Computed values

Nb1 P1 (space group I4_1md), unsupported (100) film with a thickness of 0.67 nm, made, 4 atomic layers thick, top surface covered by an ordered fluorine overlayer at 2.6 atoms nm⁻², T = 300 K, current ∥ [010] by r2SCAN meta-GGA (remark: not checked against measurements) → ballistic Landauer conductance per unit width at μ − E_F = -0.2 eV 3.40 G₀/nm, ballistic Landauer conductance per unit width at μ − E_F = -0.1 eV 3.03 G₀/nm, ballistic Landauer conductance per unit width at μ − E_F = +0.1 eV 3.50 G₀/nm, ballistic Landauer conductance per unit width at μ − E_F = +0.2 eV 3.21 G₀/nm
a single Co adatom on one layer of pseudomorphic Cu on Ir(111) by r2SCAN+rVV10 (remark: the added element's arrangement is assumed) → nearest-neighbour distance to Cu at the saddle point for the most facile hop 2.30 angstrom, h_TS of the easiest hop (zero at the clean surface's outermost atom) 1.68 angstrom, Bader charge at the transition state of the lowest-barrier hop 0.16 e, absolute value of the Hirshfeld-projected spin moment on the adatom, easiest-hop TS 2.16 Bohr magnetons
Si(100)-2×1 slab with one NH2 on every dimer atom on one side of the row and one H on every dimer atom on the other, reaction N-H* + SiH2(NEt2)2 → N-SiH2(NEt2)* + HNEt2 (first ligand exchange), A_cell = 1.18 nm² by HSE06-D3(BJ)//r2SCAN+rVV10 (remark: not checked against measurements) → energy of adsorption of the unreacted species (exothermic taken as negative) -0.77 eV, E_rxn (non-interacting reactants to non-interacting products) 0.09 eV, ΔE_rxn (separated reactants → separated products, best site found) -0.61 eV
SiMe3(NMe2) adsorbed on Ge(100)-(2×1), with one SH and one H on each dimer, and every SH on the same side of the row, coverage 0.78 per nm², reacted: SiC5H16N (with H from the surface, unbound) by ωB97M-V//r2SCAN+rVV10 (remark: not checked against measurements; other products may be lower) → ΔE_ads, reactive, from the gas phase (exothermic < 0) -0.72 eV
AlF3 adsorbed on Al-terminated NiAl(100) by RPBE//rev-vdW-DF2 (remark: the same calculation in rev-vdW-DF2 missed its lab check) → adsorption energy E_ads (negative = bound) -2.08 eV, energy of formation from Al(s), HF(g) and H2(g) -5.60 eV
the aqueous cleavage of the Si-O bond of Si(C6H5)(OH)2-OSiH3 (a cluster model of a low-k film or a silane's monolayer) by H3PO4, 3 further explicit waters, etchant at 1 mol/L, associative path by r2SCAN-D4/SMD//B3LYP-D4 (remark: this method missed its lab check; in ωB97M-V/SMD it lies below a neighboring minimum, so is no barrier from that side) → activation free energy from the separated reactants to the first transition state (Si–O bond formation) at 25 °C 50.2 kJ/mol
amorphous gallium zinc oxide with an atomic Ga:Zn ratio of 1:1, O atom (bonded to 1 Ga and 3 Zn; to 4 Zn without the defect; 3.03 Å from the defect) at an O vacancy (charge +2; the missing O was bonded to 2 Ga and 1 Zn; nearest metals Zn at 2.5 Å, Ga at 2.9 Å, Ga at 2.9 Å, Zn at 2.9 Å and Ga at 3.1 Å) by r2SCAN meta-GGA (remark: such values missed their lab check; a learned potential made the glass; includes a lasting rearrangement of the glass) → ¹⁷O QCC (C_Q) 3.37 MHz, EFG tensor asymmetry 0.32
Sn adatom on Pt(100) by r2SCAN+rVV10 (remark: this method missed its lab check on barriers) → lowest hopping diffusion barrier 0.857 eV, adatom–surface atom exchange barrier, E_ex 0.722 eV
reaction NbH3Cp2(g) + 2 SiH3N(CH3)2(g) → NbSi2(s) + 2 CpH(g) + 2 CH3NCH2(g) + 9/2 H2(g) by CCSD(T) with measured sublimation enthalpies and rev-vdW-DF2's formation energy of the solid → enthalpy of reaction at 298 K 1.70 eV
heavily tin-doped InAlP2 (P-4m2) with 12.5% indium-site substitution (1.4×10²¹ cm⁻³), ordered alloy, periodic dopants in charge state q = 0, undoped lattice parameters from r2SCAN, w/o SOC by r2SCAN meta-GGA (remark: not checked against measurements) → VBM shift upon doping, with host-core alignment -0.063 eV, unfolded spectral weight of the valence band maximum 98 %, tin character of the valence band edge 1.1 %, valence band edge spin splitting (minority minus majority) 0.003 eV, energy shift of the bottom of the conduction band on doping, with the cores of the host atoms lined up -0.117 eV, CBM spectral weight 99 %
reaction Zr(CH3CH(CH2)CH3)I3* → Zr(CH3C(CH2)CH3)I3* + H* on Al-terminated D023-ZrAl3(110) by optB88-vdW//rev-vdW-DF2 (remark: the same calculation in rev-vdW-DF2 missed its lab check; the barrier may be too low, as DFT didn't follow the whole path) → activation barrier relative to the adsorbed reactant 0.54 eV
CHCHC(a) → CHC(a) + CH(a) at the Si-terminated Mo5Si3(110) surface by harmonic transition-state theory on rev-vdW-DF2 (remark: this method missed its lab check on barriers) → 200 °C forward rate constant, log10(k/s⁻¹) 4.9, 300 °C forward rate constant, log10(k/s⁻¹) 6.3, 400 °C forward rate constant, log10(k/s⁻¹) 7.4, common logarithm of the rate constant of the back reaction in s⁻¹ per site, at 300 °C and unit coverages 5.5
SiGe (F-43m) with Mg replacing 3.12% of the Ge atoms (7.3×10²⁰ cm⁻³), ordered alloy, periodic dopants in charge state q = 0, undoped lattice parameters from r2SCAN, w/o SOC by r2SCAN meta-GGA (remark: not checked against measurements; its carriers are neither clearly free nor bound; the valence band edge is ill-defined) → calculated minority-spin in-gap impurity band centroid above the valence band edge 0.11 eV, calculated minimum energy E_min of the impurity-derived minority-spin gap states (vs. VBM) -0.03 eV, calculated in-gap impurity band (IB) upper edge for minority spin (VBM = 0) 0.36 eV, band filling of the minority-spin impurity states in the gap 23 %, Mg-projected weight of the in-gap impurity band (minority spin) 5 %, projection of the spin-down (minority) in-gap impurity band onto the atoms adjacent to Mg 29 %
N1 Ti1 (space group Fm-3m), (100) cleavage through a layer of substitutional Si on N sites, areal density of Si 2.79 per nm² (1 every 4 planar primitive cells), neutral cell, cleaved between layers 2.12 Å apart with Ti and N outermost on each face, Si on the surface after separation and relaxation by r2SCAN meta-GGA → vacuum work function (of the face with Si) 4.28 eV
one Ag atom adsorbed on a monolayer of h-BN by rev-vdW-DF2 (remark: the same calculation in r2SCAN+rVV10 missed its lab check on metal adatoms) → adatom adsorption energy, E_ads = E(slab+atom) − E(slab) − E(atom) -0.192 eV
wurtzite GaN (space group P63mc), P on N's site next to interstitial Ga, net spin 0 μB at charge +3 and 1 μB at charge +2, in a metastable form at charge +3 by HSE06 hybrid DFT (remark: one charge is never the lowest (negative U); such barriers missed their lab check, and real ones can be far lower) → Marcus activation energy for electron capture by the defect in charge state +3 0.10 eV, ΔE_b for hole capture, q = +2 (classical, from potential energy curves along the configuration coordinate) 0.47 eV, ΔE_b for h⁺ capture (Marcus), initial charge state +2 0.38 eV